Within optB88-vdW on rev-vdW-DF2 geometries, an ordered monolayer of the thiol C10H5F17S (R-SH → RS* + ½ H2, R = 1H,1H,2H,2H-perfluorodecyl) on clean iridium (111) surface (3.14 molecules/nm², 2 per cell) (remark: not checked against measurements; a thicker slab probably binds a little more strongly) is found to have a per-molecule reaction energy ΔEr (from the uncoated surface and gaseous reactant, ΔEr < 0 favorable) of -2.77 eV.
An O atom (bonded to 1 In, 1 Ga and 2 Zn; 2.70 Å from the defect) at an O vacancy (charge +2; the missing O was bonded to 2 In, 1 Ga and 1 Zn; nearest metals In at 2.3 Å, Zn at 2.5 Å, Ga at 2.8 Å, In at 2.8 Å and Ga at 3.0 Å) in a-In–Ga–Zn–O with cation ratio In:Ga:Zn = 1:1:2 was studied in r2SCAN (remark: such values missed their lab check; a learned potential made the glass), where its ¹⁷O quadrupolar coupling constant C_Q equals -1.44 MHz and its EFG asymmetry parameter η equals 0.62.
The band of the antisymmetric Si-N stretch of N bonded to Hf and two Si (one mode per cell) at the reacting site after the step N-H* + N-HfCl3* → (N)2HfCl2* + HCl (earlier: HfCl4 binds at N-H and loses Cl as HCl) on β-Si3N4(0001) with 6.0 NH2 and 6.0 NH per nm² (1.5 nm² cell) was studied in PBEsol (remark: not checked against measurements; another conformer than in r2SCAN+rVV10; the product may have lower forms; rough, from few k-points), where its per-cell infrared absorption intensity summed over x and y in the surface plane equals 620 km/mol.
an V atom occupying an Hf site in amorphous Hf41Si11N48 (averaged over the different sites) was studied in RPBE on r²SCAN geometries (remark: not checked against measurements; a learned potential made the glass), where its E_sub (vs. bulk V and bulk Hf) equals 1.67 eV.
Mg solute in vanadium nitride V2N (P-31m, No. 162) (Δμi ≤ 0 and vacancy E_f ≥ 0 as the only bounds on the rich limits, no limits from other compounds) was studied in r2SCAN (remark: this method missed its lab check), where its activation energy for V-vacancy-mediated diffusion at equilibrium under V-rich conditions, referenced to the most stable site equals 5.25 eV and its equilibrium activation energy Q for diffusion via V vacancies in the N-rich limit, measured from its lowest-energy site equals 3.61 eV.
Within r2SCAN, the recoil ejection of F from the surface of F-modified Mo(110) (4.8 F nm⁻² added to the bare surface) (PKA: outermost F with 3 F–Mo bonds to the surface, direction: outward normal, cell: 0.84 nm², temperature: 0 K) is found to have a mean length of its F-Mo bonds to the surface before the kick of 2.26 Å, an initial Bader charge of the F recoil atom of -0.72 e and a mean partial charge from Bader analysis on the molybdenum attached to it before momentum transfer of 0.22 e.
Within r²SCAN on HSE06 geometries, Al on Si's site next to P on Si's site in ZrSiO4 (I41/amd) (charge +1, spin 1/2, about Cs symmetry, nucleus: Si with 4 O at 1.62 to 1.63 Å, 3.54 Å from the atom with the most spin, mean of 2 alike) (remark: the isotropic part lacks core polarization) is found to have a ²⁹Si a_iso of 1.82 MHz and an anisotropic HF interaction constant b for ²⁹Si (defined by A∥ = a + 2b) of -0.26 MHz.
Within r²SCAN+rVV10//rev-vdW-DF2, cyclo[C(CH2CH3)CH2CH2CH2CH2]* + * → cyclo[C(CH2CH3)CH2CH2CH2CH]* + H* on RuAl(110) (Al/Ru-terminated) (remark: the same calculation in rev-vdW-DF2 missed its lab check; the slab's lower magnetic state isn't used) is found to have a reaction barrier measured from the adsorbed reactant of 0.01 eV.
Within ωB97M-V//r²SCAN+rVV10, the reaction Al(THF)* + 3 F* → Al vacancy + AlF3(THF)(g) at a top Al atom (originally bonded to 6 F) on α-AlF3(01-12), six-coordinated site (surface unit cell of 1.92 nm²) (remark: not checked against measurements; a state may be metastable) is found to have a desorption energy (E_des) of the etch product of 5.63 eV.
Within RPBE//rev-vdW-DF2, decomposition of adsorbed CH3C(C)NH to adsorbed CH3CNH and adsorbed atomic carbon on the Pt(111) surface (remark: not checked against measurements) is found to have a reaction energy for separately adsorbed reactants and products of -0.01 eV.
Within r2SCAN, the 48 Ga atoms in amorphous GaZnO_x (Ga/Zn = 2/1) (pristine, quenched model 8) (remark: not checked against measurements; a learned potential made the glass) is found to have a width (standard deviation) of the distribution of initial-state 1s shifts over gallium atoms of 0.24 eV, an initial-state min(EB) − ⟨EB⟩ for Ga 1s of -0.66 eV and a largest positive deviation of the initial-state Ga 1s core-electron binding energy (CEBE) from its mean over the atoms of 0.77 eV.
B on Ga's site next to Fe on Ga's site in wurtzite GaN (P63mc) (net spin 5 μB at charge 0 and 4 μB at charge -1) was studied in r2SCAN (remark: this method missed its lab check), where its (0/-) CTL above the VBM equals 2.32 eV and its (0/-) CTL below the CBM equals 0.04 eV.
I bound to the Si vacancy in rhodium silicide RhSi (Pnma, No. 62) was studied in RPBE on rescaled r²SCAN geometries (remark: not checked against measurements; the lowest interstitial has a host atom off its site, which may take a high barrier to reach; the small cell strains the interstitial, raising its energy), where its log10 of the vacancy concentration per host atom required to trap 50% of the I at 100 °C equals -65.9, its log10 of the vacancy concentration per host atom required to trap 50% of the I at 400 °C equals -36.4 and its log10 of the vacancy concentration per host atom required to trap 50% of the I at 800 °C equals -22.7.
4H-SiC (space group P6₃mc) with 1.56% of the C atoms replaced by Tl (7.6×10²⁰ cm⁻³) (periodic neutral impurity centers of 3m symmetry, hexagonal site with a first shell of 4 Si, pristine r2SCAN lattice vectors, non-SOC calculation) was studied in TASK on r²SCAN geometries (remark: not checked against measurements; another form is close in energy, and other methods may prefer it), where its calculated change in Eg with doping (host-like valence edge to host-like conduction edge) equals 0.125 eV.
An O atom (bonded to 2 Si at 1.62 to 1.64 Å with an angle of 131°; 2.5 Å from the defect's centre; 2.9 Å into the amorphous SiO2 from the interface) at an O vacancy (charge 0; 2.7 Å into the amorphous SiO2 from the interface) in a stack of SiO2-covered Si(001) strained by 1.5% in biaxial compression was studied in r²SCAN ΔSCF on HSE06 geometries (remark: atoms' shifts narrowly missed their lab check; one small model of the interface), where its change in the same atom's O 1s binding energy on introducing the defect equals -0.30 eV.
Within ωB97X-D3(BJ), the product complex of the gas-phase protolysis Pt(CH2CHCH2)2 + CH3C(O)OH → Pt(CH2CHCH2)(CH3C(O)O) + CH3CHCH2 (calculated as a singlet) is found to have an entropy change from the isolated reactants at 298 K and 1 bar of -152.2 J/(mol K) and a q_Hirshfeld (first reactant fragment) of 0.40 e.
The reaction ZnEt2 → ZnEt* + Et* (dissociative adsorption) on bare HfO2(-111) in the monoclinic phase (1.31 nm² surface cell) was studied in r²SCAN+rVV10 (remark: not checked against measurements), where its reactant adsorption energy (negative if bound) equals -1.67 eV, its reaction energy ΔEr with respect to the isolated reactants equals -1.06 eV and its E_product − E_separated reactants at the lowest-energy site found equals -1.28 eV.
Within DD-RSH-CAM, Fe on Li's site in ferroelectric LiTaO3 (R3c) is found to have a nearest-neighbour Fe–O distance, charge state +1 of 2.08 Å, a distance of the Fe atom from the lattice site, charge +1 of 0.11 Å, a nearest-neighbour Fe–O distance, charge state 0 of 2.02 Å, a distance of the Fe atom from the lattice site, charge 0 of 0.14 Å, a nearest-neighbour Fe–O distance, charge state -1 of 2.05 Å and a distance of the Fe atom from the lattice site, charge -1 of 0.14 Å.
Within rev-vdW-DF2, SiH3CH3(ads) → SiH2CH3(ads) + H(ads) on Si-terminated CoSi2(111) at an EtCp precoverage of 3.4 nm⁻² (1.49 nm² surface supercell) (remark: this method missed its lab check on clean surfaces' barriers; the layer has a lower arrangement that the search missed; the barrier may be too high, as the path starts above the reactants' lowest state) is found to have a reaction barrier measured from the adsorbed reactant of 1.44 eV and an apparent activation barrier, referenced to the gas-phase reactant of 1.13 eV.
The B–Be complex (B_Si–Be_Si) in 4H-SiC (4H polytype, charge -1, C1 symmetry, local vibrational mode: the highest of 3, mainly a stretch of C-B) was studied in PBEsol at r²SCAN's lattice (remark: may lie within the host's longitudinal optical band), where its mode frequency (harmonic) equals 958 1/cm.
HNMe2 adsorbed on Si(111), with one F on each top Si atom (coverage 0.87 per nm², intact) was studied in r²SCAN+rVV10 (remark: an idealized termination), where its VL shift upon adsorption equals -1.39 eV.
WO(C2H4)Cl3 on W(110) was studied in rev-vdW-DF2 (remark: some starts fell apart, so it may be short-lived), where its d(C–H) in the adsorbate equals 1.15 Å.
Within B3LYP-D4/C-PCM, the second intermediate (Int2) for HF2⁻ attack on TaO(OH)2-OTaO(OH)2 (a cluster representing Ta2O5) leading to Ta–O bond rupture in water (6 further explicit waters, etchant at 1 mol/L, a path on which the metal first binds the new group; at this point: with the bond whole and a new group other than water on the metal) is found to have a Ta–O(leaving group) distance of 1.860 Å.
Within optB86b-vdW on r²SCAN geometries, vacancy-assisted vanadium migration in intermetallic CuAl2 (I4/mcm, No. 140) (Al sublattice, paired with V_Al, rich limits at the elemental references or the onset of spontaneous vacancy formation, other compounds not considered) (remark: the same calculation in r2SCAN missed its lab check; an upper bound; diffusion in real samples may be far faster) is found to have an activation energy of diffusion with equilibrium vacancies, Cu-rich of 1.79 eV and an activation energy of diffusion with equilibrium vacancies, Al-rich of 2.03 eV.
Within ωB97M-V/SMD//B3LYP-D4, the second transition state in the aqueous cleavage of the Ge-O bond of Ge(OH)3-OSiH3 (a cluster model of SiGe's oxide) by water (4 further explicit waters, in pure water, associative path; at this point: 2 H transfers) is found to have a Ge(central)–O(leaving) Wiberg index of 0.55, an intrinsic atomic orbital (IAO) charge on the Ge center of 1.72 e and a leaving-oxygen IAO charge of -0.99 e.
Within r²SCAN+rVV10, the polar Pca2₁ phase of ZrO2 with 6.25 cat.% Ga and compensating vacancies on 1.56% of O sites ((001)-oriented film at -3% biaxial strain, single Zr30Ga2O63 special quasirandom structure, lowest unconstrained polarization-switching path found for 32 formula units) is found to have a volume per cation at the transition state of 32.38 Å3 and a calculated band-gap energy (at the transition state) of 3.98 eV.
Within ωB97M-V/C-PCM//B3LYP-D4, the aqueous reaction of the OH⁻ ion with Ti(OH)3–OSi(OH)3 (a molecular model of titanium silicate) to cleave the Ti–O linkage (1 M etchant, +3 explicit H2O, hydrolytic cleavage) (remark: this method missed its lab check; the vibrations don't confirm a saddle; the metal has fewer neighbors than in many solids, so may react far more easily than its film; the metal may hold too few waters; ωB97M-V's barriers on metals are below measured ones; forms with a further bridge, which can be much lower, were left out) is found to have an activation free energy at 25 °C (largest rise from the reactants or any earlier minimum) of 32.1 kJ mol⁻¹ and a log10 of the pseudo-first-order Eyring rate constant per bond in s⁻¹ at 25 °C and 1 mol/L etchant of 7.2.
Within r2SCAN, a Ga atom (bonded to 4 O; 3.85 Å from the defect) at an O vacancy (charge 0; the missing O was bonded to 2 In and 1 Zn; nearest metals Zn at 1.3 Å, In at 2.1 Å, In at 2.2 Å, Ga at 2.9 Å and Ga at 3.0 Å) in a-In–Ga–Zn–O with cation ratio In:Ga:Zn = 2:1:3 (remark: such values missed their lab check; a learned potential made the glass) is found to have a quadrupole interaction constant C_Q of the ⁷¹Ga nucleus of -7.6 MHz and an EFG asymmetry parameter η of 0.88.
An In atom (bonded to 6 O; 2.68 Å from the defect) at interstitial H (charge -1; as a hydroxyl; nearest metals In at 2.5 Å, In at 2.7 Å, In at 2.8 Å, In at 2.9 Å and In at 2.9 Å) in In2O3 in the amorphous phase was studied in r2SCAN (remark: not checked against measurements; a learned potential made the glass; it may ionize in a larger cell; metals trap two of the electrons, and in HSE06 such forms are almost never as stable as charge +1; includes a lasting rearrangement of the glass; without the cell's charged background, about 0.2 eV higher per unit of positive charge; with the core hole its sign may differ), where its initial-state In 1s core-level shift (CLS) from the mean In binding energy in the defect-free film equals -0.15 eV and its initial-state In 1s core-level binding energy shift relative to the same atom in the defect-free structure equals -0.17 eV.
A Zn atom (bonded to 4 O; 3.83 Å from the defect) at an O vacancy holding one H (charge +1; as H on metal; the missing O was bonded to 3 Ga; nearest metals Ga at 1.8 Å, Ga at 1.9 Å, Ga at 2.5 Å, Zn at 3.4 Å and Zn at 3.6 Å) in amorphous GaZnO_x (Ga/Zn = 1/2) was studied in r2SCAN (remark: such values missed their lab check; a learned potential made the glass; includes a lasting rearrangement of the glass), where its electric quadrupole interaction constant C_Q(⁶⁷Zn) equals 27.7 MHz and its EFG asymmetry parameter η equals 0.81.
K substituting for Ga (K_Ga) in β-Ga2O3 (C2/m, No. 12) (Ga site with 6 O ligands, mean bond length 2.00 Å, net spin moment 0 μB when the charge is 0 and 1 μB when it is -1) was studied in HISS (remark: a lower electronic state was found; one charge is never the lowest (negative U); such values missed their lab check), where its Franck–Condon relaxation energy in charge state 0 after a vertical transition from charge state -1 equals 3.56 eV.
Within r2SCAN, BAs (F-43m) with O on 1.56% of the As sites (5.7×10²⁰ cm⁻³) (periodic array of neutral dopants, at the undoped r2SCAN lattice, site symmetry mm2, no spin-orbit coupling) (remark: not checked against measurements; another form is close in energy, and other methods may prefer it) is found to have a change in VBM energy due to doping, with the host atom cores as reference of -0.037 eV, a valence-band-edge spectral weight after doping of 83 %, a proportion of the VBM wavefunction residing on O of 1.4 % and a spin splitting at the top of the valence band (E_minority − E_majority) of -0.011 eV.